r2SCAN run on NiSi2 [Fm-3m], He migration by the interstitial mechanism, on the way He takes a site of Si and pushes that atom out, at the highest saddle for diffusion in three dimensions, He next to 4 Si and 3 Ni, host Si displaced off the lattice sites finished: ħω of He (softer of two modes perpendicular to the path, fixed host) = 82 meV, ħω of He (stiffer of two modes perpendicular to the path, fixed host) = 90 meV